Computed values

In2Hf6N (P-3m1), (0001) face, film 10.2 angstroms in thickness
functional: rev-vdW-DF2
density of states within about 0.2 eV of the Fermi level: 1.231 states/eV per atom

CuSiO3 (Pmma), point defect Cr_Cu, substituted fraction x = 1/6
functional: rVV10
remark: not the ground state
substitution energy: -1.96 eV

Ca2CoNi3As4 (P-4m2), neutral Ni interstitial, 30-atom cell
functional: PBEsol
largest shift of a host atom: 0.360 Å

paramelaconite (Cu4O3), point defect W_Cu (4-fold site), substituted fraction x = 1/16
functional: HSE06
remark: doubtful: it includes the strain energy of another functional's geometry
substitution energy: 1.23 eV

scheelite-type WBaO4, point defect Se_O, 3.12% Se doping
functional: r²SCAN+rVV10
calculated widest gap near the Fermi level: 3.559 eV
calculated gap between filled and empty levels: 3.559 eV

Al3PtRu4Ti2 (R3m), (11-20) face, film 4.3 angstroms in thickness
functional: r²SCAN
calculated band gap: 0.00 eV

AlZnCoRh (F-43m), point defect V_Al⁰, relative to the pure elements, supercell of 32 atoms
functional: PBEsol
formation energy: 4.34 eV

Zn6S5Te (C2), (100) face, film 5.8 angstroms in thickness
functional: PBEsol
surface energy: 0.54 J/m²

Au5Ni3Co2Fe2 (Cm)
functional: MACE-MPA-0 (machine-learned potential)
shear modulus (Hill average): 54.33 GPa
Young's modulus (Hill average): 145.9 GPa
highest zone-centre vibration of the computed cell: 212.4 cm⁻¹
energy of mixing from FeCoNi4 and FeCoAu4 in the Amm2 structure: 52.52 meV/atom
Poisson's ratio (Hill average): 0.343
longitudinal speed of sound in a polycrystal: 4.097 km/s

Ti2B (C2/m)
functional: r²SCAN
density: 4.540 g/cm³
mean distance to the nearest neighbour: 2.161 Å
lattice constant a: 11.52 Å
lattice constant b: 3.030 Å
lattice constant c: 4.553 Å
β of the conventional cell: 101.1 °

CaRu6P4 (P-6m2), neutral Ru vacancy (4-fold site), 33-atom cell, from the pure elements
functional: PET-OMat-S (machine-learned potential)
formation energy: 0.90 eV

Co2TiAs2 (P-3m1)
functional: r²SCAN
density of states within about 0.4 eV of the Fermi level: 0.788 states/eV per atom

Ta9As2Te16 (P1), intermediate pair
functional: r²SCAN+D3(BJ)
density of states within about 0.4 eV of the Fermi level: 0.356 states/eV per atom

Ni3PdCo3 (I4mm), point defect V_Ni⁰ (next to 8 Co and 4 Ni), calculated in a cell of 35 atoms
functional: BEEF-vdW
density of states within about 0.4 eV of the Fermi level: 1.224 states/eV per atom
spin polarisation near the Fermi level: -69.74 %
net spin moment of the cell: 35.67 μB
largest spin moment on one atom: 1.833 μB

Cu13Pt2 (P-1), (100) face, film 10.6 angstroms in thickness
functional: r²SCAN+SOC
work function: 4.55 eV

Cu2Ni3Y (P6/mmm), point defect Au_Cu, substituted fraction x = 1/12
functional: HSEsol
density of states within about 0.4 eV of the Fermi level: 0.407 states/eV per atom

CuAsSe2 (Pnma), 2D sheet, 1-layer-thick film
functional: HSE12s+SOC
electron affinity: 4.46 eV

AlInPSb (P3m1), (11-20) face, film 10.6 angstroms in thickness
functional: r²SCAN
surface energy: 0.42 J/m²

Ca4Se3 (R-3m), (11-20) face, film 10.3 angstroms in thickness
functional: r²SCAN
surface energy: 0.79 J/m²

CuCo2NbTa2 (I4/mmm)
functional: r²SCAN
formation energy: 0.05 eV per atom

GaTl2Cs3O6 (C2/m)
functional: HSE06
density: 7.984 g/cm³
mean distance to the nearest neighbour: 2.347 Å
lattice constant a: 5.915 Å
lattice constant b: 10.27 Å
lattice constant c: 6.946 Å
β of the conventional cell: 106.4 °

ordered In0.625Ga0.375As (Pm), point defect V_As⁰ (site 5 of 8), calculated in a cell of 32 atoms
functional: r²SCAN50
remark: doubtful
net spin moment of the cell: 0.250 μB
largest spin moment on one atom: 0.051 μB

NiSi2 (Fm-3m), point defect Zr_Ni, substituted fraction x = 1/8
functional: HSE06
density of states within about 0.4 eV of the Fermi level: 0.298 states/eV per atom

Zn2Ni2Ge (P-3m1), (10-10) face, film 13.6 angstroms in thickness
functional: r²SCAN
density of states within about 0.2 eV of the Fermi level: 0.441 states/eV per atom

NiHfGe (P6_3mc)
functional: r²SCAN
formation energy: -0.78 eV per atom

PdAuAgIn2 (P3m1)
functional: PBEsol
density of states within about 0.4 eV of the Fermi level: 0.378 states/eV per atom

HgMnSe2 (P6_3/mmc), point defect V_Mn⁰, calculated in a cell of 32 atoms
functional: r²SCAN+rVV10
density of states within about 0.4 eV of the Fermi level: 0.346 states/eV per atom
spin polarisation near the Fermi level: 24.99 %
net spin moment of the cell: 19.35 μB
largest spin moment on one atom: 3.394 μB

AuCuCs2I6 (I4/mmm)
functional: PBEsol
volume: 38.2 Å³ per atom

AlSr2Te4 (P2_1/m)
functional: PET-OMAD-S (machine-learned potential)
formation energy: -1.10 eV per atom

NiIrCa (C2/m), point defect V_Ca⁰, calculated in a cell of 36 atoms
functional: HSE06
density of states within about 0.4 eV of the Fermi level: 0.455 states/eV per atom

B1 NpSe, (110) face, film 8.0 angstroms in thickness
functional: LDA+SOC
remark: doubtful: it includes the strain energy of another functional's geometry
surface energy: 1.48 J/m²

ordered Zr0.5Ti0.5N (P4mm), point defect P_N (site 3 of 6), substituted fraction x = 1/24
functional: r²SCAN+SOC
density of states within about 0.4 eV of the Fermi level: 0.401 states/eV per atom